| Compound | Space group | Method | Result |
|---|---|---|---|
| SnAg6Mg5 | Cmmm | DFT-r2SCAN | mean Bader charge on magnesium atoms 1.56 e; mean Bader charge on silver atoms -1.26 e; mean Bader charge on tin atoms -0.25 e |
| NiCo2Sc3 | P4/mmm | DFT-r2SCAN | mean Bader charge on scandium atoms 1.44 e; mean Bader charge on cobalt atoms -1.45 e; mean Bader charge on nickel atoms -1.43 e |
| Al3InZr12 | P4/mmm | DFT-r2SCAN | mean Bader charge on zirconium atoms 0.44 e; mean Bader charge on indium atoms -1.48 e; mean Bader charge on aluminum atoms -1.26 e |
| Mo2NbB4 | Immm | DFT-r2SCAN | mean Bader charge on niobium atoms 1.47 e; mean Bader charge on molybdenum atoms 0.74 e; mean Bader charge on boron atoms -0.73 e |
| Zr2Y2S7 | Imm2 | DFT-r2SCAN | mean Bader charge on yttrium atoms 2.02 e; mean Bader charge on zirconium atoms 2.17 e; mean Bader charge on sulfur atoms -1.20 e |
| ZrAl2Er2Ba5O13 | P63/mmc | DFT-r2SCAN | mean Bader charge on barium atoms 1.57 e; mean Bader charge on erbium atoms 2.17 e; mean Bader charge on aluminum atoms 2.55 e; mean Bader charge on zirconium atoms 2.61 e; mean Bader charge on oxygen atoms -1.53 e |
| Sc5Mg2Ni2Au | P4/mbm | DFT-r2SCAN | mean Bader charge on scandium atoms 1.36 e; mean Bader charge on magnesium atoms 0.62 e; mean Bader charge on nickel atoms -2.85 e; mean Bader charge on gold atoms -2.35 e |
| AgCu4Gd | F-43m | DFT-r2SCAN | mean Bader charge on gadolinium atoms 1.51 e; mean Bader charge on copper atoms -0.28 e; mean Bader charge on silver atoms -0.39 e |
| Sr2Pt2Zn3 | C2/m | DFT-r2SCAN | mean Bader charge on strontium atoms 1.34 e; mean Bader charge on platinum atoms -1.40 e; mean Bader charge on zinc atoms 0.04 e |
| β-Mn-type Al2Mo3C | - | DFT-r2SCAN | mean Bader charge on molybdenum atoms 0.12 e; mean Bader charge on aluminum atoms 0.58 e; mean Bader charge on carbon atoms -1.51 e |
| BiLa2Rb3Se6 | C2/m | r2SCAN+rVV10 | mean Bader charge on rubidium atoms 0.79 e; mean Bader charge on lanthanum atoms 1.86 e; mean Bader charge on bismuth atoms 1.20 e; mean Bader charge on selenium atoms -1.21 e |
| In6ZrY5 | C2/m | DFT-r2SCAN | mean Bader charge on yttrium atoms 1.33 e; mean Bader charge on zirconium atoms 0.82 e; mean Bader charge on indium atoms -1.24 e |
| C20H22AuF6N2O6Sb | P-1 | r2SCAN+rVV10 | mean Bader charge on fluorine atoms -0.73 e |
| Cu5Rh | C2/m | DFT-r2SCAN | mean Bader charge on rhodium atoms -0.40 e; mean Bader charge on copper atoms 0.08 e |
| Zr3Fe4As4 | Pm | DFT-r2SCAN | mean Bader charge on zirconium atoms 1.50 e; mean Bader charge on iron atoms 0.15 e; mean Bader charge on arsenic atoms -1.27 e |
| CoLa2CaO6 | P-1 | r2SCAN+U | mean Bader charge on calcium atoms 1.52 e; mean Bader charge on lanthanum atoms 2.13 e; mean Bader charge on cobalt atoms 1.70 e; mean Bader charge on oxygen atoms -1.25 e |
| Ca2Ir3CuSn4 | P-4m2 | DFT-r2SCAN | mean Bader charge on calcium atoms 1.46 e; mean Bader charge on iridium atoms -1.46 e; mean Bader charge on copper atoms -0.16 e; mean Bader charge on tin atoms 0.40 e |
| PtNiLiO4 | Imma | r2SCAN+U | mean Bader charge on lithium atoms 0.91 e; mean Bader charge on nickel atoms 1.44 e; mean Bader charge on platinum atoms 1.63 e; mean Bader charge on oxygen atoms -0.99 e |
| AlBiSrS4 | P21/m | r2SCAN+rVV10 | mean Bader charge on strontium atoms 1.58 e; mean Bader charge on bismuth atoms 1.42 e; mean Bader charge on aluminum atoms 2.36 e; mean Bader charge on sulfur atoms -1.34 e |
| CoYH4 | Cmcm | DFT-r2SCAN | mean Bader charge on yttrium atoms 1.93 e; mean Bader charge on cobalt atoms 0.23 e; mean Bader charge on hydrogen atoms -0.54 e |
| C10H18F6N4Si | P21/c | r2SCAN+rVV10 | mean Bader charge on nitrogen atoms -1.33 e; mean Bader charge on hydrogen atoms 0.13 e; mean Bader charge on silicon atoms 3.41 e; mean Bader charge on carbon atoms 0.48 e; mean Bader charge on fluorine atoms -0.88 e |
| Sr3N2 | R-3c | DFT-r2SCAN | mean Bader charge on strontium atoms 1.35 e; mean Bader charge on nitrogen atoms -2.02 e |
| Tl2AgBiBr6 | P21/c | r2SCAN+rVV10 | mean Bader charge on thallium atoms 0.71 e; mean Bader charge on silver atoms 0.56 e; mean Bader charge on bismuth atoms 1.49 e; mean Bader charge on bromine atoms -0.58 e |
| Cs2RbNpCl6 | P21/c | r2SCAN+U | mean Bader charge on cesium atoms 0.89 e; mean Bader charge on rubidium atoms 0.87 e; mean Bader charge on neptunium atoms 2.11 e; mean Bader charge on chlorine atoms -0.79 e |
| Ca2CO3F2 | Pbcn | DFT-r2SCAN | mean Bader charge on calcium atoms 1.68 e; mean Bader charge on carbon atoms 2.37 e; mean Bader charge on oxygen atoms -1.34 e; mean Bader charge on fluorine atoms -0.85 e |
| Mg23Ba6 | Fm-3m | DFT-r2SCAN | mean Bader charge on barium atoms 0.95 e; mean Bader charge on magnesium atoms -0.14 e |
| AlBa3S5 | I4/mcm | r2SCAN+rVV10 | mean Bader charge on barium atoms 1.49 e; mean Bader charge on aluminum atoms 2.35 e; mean Bader charge on sulfur atoms -1.37 e |
| KNaPdH4 | I-4m2 | DFT-r2SCAN | mean Bader charge on potassium atoms 0.80 e; mean Bader charge on sodium atoms 0.87 e; mean Bader charge on palladium atoms -0.11 e; mean Bader charge on hydrogen atoms -0.39 e |
| PdRbCsCl4 | Pmmm | r2SCAN+rVV10 | mean Bader charge on cesium atoms 0.87 e; mean Bader charge on rubidium atoms 0.87 e; mean Bader charge on palladium atoms 0.64 e; mean Bader charge on chlorine atoms -0.59 e |
| beta-UO2(SO4) | P21/c | DFT-r2SCAN | mean Bader charge on uranium atoms 3.16 e; mean Bader charge on sulfur atoms 4.14 e; mean Bader charge on oxygen atoms -1.22 e |
| AgCuZrMg | F-43m | DFT-r2SCAN | mean Bader charge on magnesium atoms 1.55 e; mean Bader charge on zirconium atoms 1.42 e; mean Bader charge on copper atoms -1.33 e; mean Bader charge on silver atoms -1.64 e |
| C15 MgZn2 | Fd-3m | DFT-r2SCAN | mean Bader charge on magnesium atoms 1.56 e; mean Bader charge on zinc atoms -0.78 e |